r2SCAN meta-GGA predicts that orthorhombic Sr3V2MoGe3 in Pmmm has a theoretical density of 4.61 g/cm³, a formation energy ΔEcp relative to the most competing phases of 268 meV atom⁻¹, an E_coh of 3.83 eV per atom and a DOS at the Fermi level of 0.31 per eV per atom. r2SCAN meta-GGA predicts that CmFe2 in Fd-3m has a largest atomic magnetic moment of 7.26 Bohr magnetons, a magnetization of 0.72 T, an abs(P(EF)) of 71 % and a ferromagnetic stabilization energy relative to the lowest competing magnetic order of -155 meV per magnetic atom. r2SCAN+U predicts that tetragonal YNi2F7 in I4122 has a volume of 10.7 A^3/atom. r2SCAN+U gives Cu4GeO6 in C222 a largest atomic magnetic moment of 0.66 Bohr magnetons, a magnetization of 0.00 T and a ferromagnetic stabilization energy relative to the lowest competing magnetic order of -25 meV per magnetic atom. r2SCAN+rVV10 gives rhombohedral (H3O)Ru3O6(SO4)2 in R3m a rigidity modulus of 40 GPa and an elastic modulus of 96 GPa. HSE06 hybrid DFT predicts that trigonal CaRu2O6 in P-31m has a volume of 12.7 A^3/atom. r2SCAN meta-GGA predicts that triclinic Y4AgGa3 in P-1 (remark: the magnetic order is undecided) has a largest atomic magnetic moment of 0.12 Bohr magnetons, a magnetization of 0.07 T and an abs(P(EF)) of 36 %. r2SCAN+U gives orthorhombic LuMnMoO4 in Imma a volume of 13.2 A^3/atom. r2SCAN+U predicts that LiMg8Mn2ScV3O15 in Cm has a K0 of 163 GPa. DFT (PBEsol) predicts that orthorhombic NbCoPd4 in Amm2 has a volume of 14.2 A^3/atom. r2SCAN meta-GGA predicts that orthorhombic Ca2Fe2TaN5 in Pca21 has a net magnetization of 0.00 μB per atom. r2SCAN meta-GGA predicts that a (321)-oriented D8m Mo5Si3 surface has a surface formation energy of 2.57 J/m2. r2SCAN meta-GGA predicts that Mn22GaB6 in F-43m has a theoretical density of 6.86 g/cm³, a formation energy ΔEcp relative to the most competing phases of 72 meV atom⁻¹, an E_coh of 3.97 eV per atom and a DOS at the Fermi level of 0.51 per eV per atom. r2SCAN meta-GGA predicts that EuNi3N3 in C2/c has an enthalpy of formation of -0.16 eV per atom. r2SCAN meta-GGA predicts that Co3Zn in Pm-3m has an enthalpy of formation of 0.07 eV per atom. r2SCAN+U gives monoclinic SrTi3O4 in P21 a theoretical density of 4.83 g/cm³ and a formation energy ΔEcp relative to the most competing phases of 122 meV atom⁻¹. r2SCAN meta-GGA gives triclinic Ca3WInAs5 in P-1 a volume of 24.6 A^3/atom. r2SCAN meta-GGA predicts that YZrIrO6 in Pbca has a largest atomic magnetic moment of 0.55 Bohr magnetons, a magnetization of 0.00 T and a ferromagnetic stabilization energy relative to the lowest competing magnetic order of -85 meV per magnetic atom. r2SCAN+rVV10 predicts that tetragonal Mg5CBi2 in I-4m2 has a net magnetization of 0.00 μB per atom. r2SCAN+U predicts that trigonal Bi2UO6 in P-3m1 has a theoretical density of 9.98 g/cm³ and a formation energy ΔEcp relative to the most competing phases of 23 meV atom⁻¹. HSE06 fit to orders, Monte Carlo predicts that SrLa2Re4O12 in Pm (transition: Néel) has a T_N from exchange constants fitted to HSE06 energies of spin configurations of 1077 K. r2SCAN+U predicts that rhombohedral AlMo7O12 in R-3 has a K0 of 197 GPa. r2SCAN+rVV10 gives cubic Mg3Hf in Pm-3m (spin polarization neglected) an enthalpy of formation of 0.17 eV per atom. r2SCAN meta-GGA gives Gd2NbO5 in Pnma (remark: the magnetic order is undecided) a net magnetization of 0.00 μB per atom.